{"compound": "F-43m LiZnP(110) on Pnma Sb2S3(100)", "method": "r2SCAN+rVV10 with HSE06 band edges", "ΔEv (LiZnP relative to Sb₂S₃) [eV]": 1.29, "ΔEc (LiZnP relative to Sb₂S₃) [eV]": 1.35}
{"compound": "cubic CsF(110)/hexagonal Ba₄Ta₂O₉(10-10) heterostructure", "method": "r2SCAN+rVV10 with HSE06 band edges", "ΔEv (CsF relative to Ba₄Ta₂O₉) [eV]": -2.82, "ΔEc (CsF relative to Ba₄Ta₂O₉) [eV]": -1.07}
{"compound": "B1 LiF(100)/tetragonal InGaAs₂(112) [zincblende (110)] heterostructure", "method": "r2SCAN+rVV10 with HSE06 band edges", "ΔEv (LiF relative to InGaAs₂) [eV]": -5.35, "ΔEc (LiF relative to InGaAs₂) [eV]": 5.94}
{"compound": "hexagonal WSe₂(0001)/monoclinic Al₂O₃(100) heterostructure", "method": "r2SCAN+rVV10 with HSE06 band edges", "ΔEv (WSe₂ relative to Al₂O₃) [eV]": 2.75, "ΔEc (WSe₂ relative to Al₂O₃) [eV]": -2.47}
{"compound": "cubic SrSe(100)/orthorhombic SrCaSn(100) heterostructure", "method": "r2SCAN+rVV10 with HSE06 band edges", "ΔEv (SrSe relative to SrCaSn) [eV]": -2.61, "ΔEc (SrSe relative to SrCaSn) [eV]": -0.286}
{"compound": "orthorhombic TcP₃(100)/pyroxene-type BiGaO₃(001) heterostructure", "method": "r2SCAN+rVV10 with HSE06 band edges", "ΔEv (TcP₃ relative to BiGaO₃) [eV]": 1.81, "ΔEc (TcP₃ relative to BiGaO₃) [eV]": -0.185}
{"compound": "Pm-3m RbCaF3(100) on R-3m BaSiF6(10-10)", "method": "r2SCAN+rVV10 with HSE06 band edges", "ΔEv (RbCaF₃ relative to BaSiF₆) [eV]": 0.841, "ΔEc (RbCaF₃ relative to BaSiF₆) [eV]": -0.757}
{"compound": "B1 LiF(100)/monoclinic Al₂O₃(100) heterostructure", "method": "r2SCAN+rVV10 with HSE06 band edges", "ΔEv (LiF relative to Al₂O₃) [eV]": -2.77, "ΔEc (LiF relative to Al₂O₃) [eV]": 2.44}
{"compound": "Cmc21 Ge2ON2(110) on P63mc AlN(11-20)", "method": "r2SCAN+rVV10 with HSE06 band edges", "ΔEv (Ge₂ON₂ relative to AlN) [eV]": -0.872, "ΔEc (Ge₂ON₂ relative to AlN) [eV]": -2.06}
{"compound": "α-CaF₂(110)/cubic AlP(110) heterostructure", "method": "r2SCAN+rVV10 with HSE06 band edges", "ΔEv (CaF₂ relative to AlP) [eV]": -5.64, "ΔEc (CaF₂ relative to AlP) [eV]": 1.58}
{"compound": "F-43m GaAs(110) on I-42d ZnCN2(110)", "method": "r2SCAN+rVV10 with HSE06 band edges", "ΔEv (GaAs relative to ZnCN₂) [eV]": 1.96, "ΔEc (GaAs relative to ZnCN₂) [eV]": -1.65}
{"compound": "hexagonal PbI₂(0001) [4H polytype]/InSe(0001) [P6₃/mmc] heterostructure", "method": "r2SCAN+rVV10 with HSE06 band edges", "ΔEv (PbI₂ relative to InSe) [eV]": -0.867, "ΔEc (PbI₂ relative to InSe) [eV]": 0.210}
{"compound": "Fm-3m NaBr(100) on I-4 Cu2ZnGeTe4(001)", "method": "r2SCAN+rVV10 with HSE06 band edges", "ΔEv (NaBr relative to Cu₂ZnGeTe₄) [eV]": -2.19, "ΔEc (NaBr relative to Cu₂ZnGeTe₄) [eV]": 2.76}
{"compound": "P-31m BaSb2O6(10-11) on Cmcm Ta3N5(001)", "method": "r2SCAN+rVV10 with HSE06 band edges", "ΔEv (BaSb₂O₆ relative to Ta₃N₅) [eV]": -2.57, "ΔEc (BaSb₂O₆ relative to Ta₃N₅) [eV]": 0.0630}
{"compound": "orthorhombic CaBr₂(010)/cubic CsH(100) heterostructure", "method": "r2SCAN+rVV10 with HSE06 band edges", "ΔEv (CaBr₂ relative to CsH) [eV]": -2.13, "ΔEc (CaBr₂ relative to CsH) [eV]": 0.530}
{"compound": "orthorhombic perovskite KNbO₃(010)/cubic SrZrO₃(110) heterostructure, lattice match 2", "method": "r2SCAN+rVV10 with HSE06 band edges", "ΔEv (KNbO₃ relative to SrZrO₃) [eV]": -0.0690, "ΔEc (KNbO₃ relative to SrZrO₃) [eV]": -1.63}
{"compound": "monoclinic MgV₂O₆(10-1)/tetragonal BaAl₂Te₄(100) heterostructure", "method": "r2SCAN+rVV10 with HSE06 band edges", "ΔEv (MgV₂O₆ relative to BaAl₂Te₄) [eV]": -3.50, "ΔEc (MgV₂O₆ relative to BaAl₂Te₄) [eV]": -1.53}
{"compound": "monoclinic MgV₂O₆(001)/monoclinic ZnV₂O₆(001) heterostructure, lattice match 2", "method": "r2SCAN+rVV10 with HSE06 band edges", "ΔEv (MgV₂O₆ relative to ZnV₂O₆) [eV]": -0.242, "ΔEc (MgV₂O₆ relative to ZnV₂O₆) [eV]": 0.155}
{"compound": "Fm-3m CaS(100) on P-4m2 InGaP2(001) [zincblende (100)]", "method": "r2SCAN+rVV10 with HSE06 band edges", "ΔEv (CaS relative to InGaP₂) [eV]": -1.44, "ΔEc (CaS relative to InGaP₂) [eV]": 0.176}
{"compound": "F-43m ZnSe(100) on Pmc21 InGaN2(100) [wurtzite (11-20)]", "method": "r2SCAN+rVV10 with HSE06 band edges", "ΔEv (ZnSe relative to InGaN₂) [eV]": -0.281, "ΔEc (ZnSe relative to InGaN₂) [eV]": 0.466}
{"compound": "cubic CuBr(110)/orthorhombic Sc₂Se₃(001) heterostructure", "method": "r2SCAN+rVV10 with HSE06 band edges", "ΔEv (CuBr relative to Sc₂Se₃) [eV]": -0.282, "ΔEc (CuBr relative to Sc₂Se₃) [eV]": 0.656}
{"compound": "cubic BaO(100)/cubic SrTiO₃(100) heterostructure", "method": "r2SCAN+rVV10 with HSE06 band edges", "ΔEv (BaO relative to SrTiO₃) [eV]": 0.212, "ΔEc (BaO relative to SrTiO₃) [eV]": 0.104}
{"compound": "Fm-3m KCl(100) on Aea2 Si2CN4(100)", "method": "r2SCAN+rVV10 with HSE06 band edges", "ΔEv (KCl relative to Si₂CN₄) [eV]": -1.41, "ΔEc (KCl relative to Si₂CN₄) [eV]": -0.580}
{"compound": "P63/mmc WSe2(0001) on Pbam Ca2SnO4(010)", "method": "r2SCAN+rVV10 with HSE06 band edges", "ΔEv (WSe₂ relative to Ca₂SnO₄) [eV]": 1.43, "ΔEc (WSe₂ relative to Ca₂SnO₄) [eV]": -1.62}